1. pristine Ru(0001) against a methylated amorphous SiO2 model of SiOCH bearing 2.8 Si-CH3 and 1.4 OH groups per nm², initial uptake of bis(ethylcyclopentadienyl)ruthenium after the inhibitor hexamethyldisilazane (100 Pa; a layer with a one-molecule gap in each cell wherever it stays, which leaves SiOCH with none), at 10 Pa precursor: transition-state theory on r2SCAN+rVV10 (no better than guessing on published processes) (remark: this method missed its lab check on sticking probabilities; first steps on ideal surfaces, not a film's selectivity; one patch of a glass that a learned potential made; the limits are for a further step that takes 1 s or no time; the slab may have a lower form; this approach missed its lab check on selectivity; uptake on Ru(0001) may be too high; uptake on SiOCH may be too high) lower limit of log10 of the uptake rate on Ru(0001) over that on SiOCH (150 °C) 18.8, upper limit of log10 of the uptake rate on Ru(0001) over that on SiOCH (150 °C) 22.8